DFT results

r2SCAN+rVV10 gives MoOS [P4/nmm] a formation enthalpy of -1.03 eV atom⁻¹.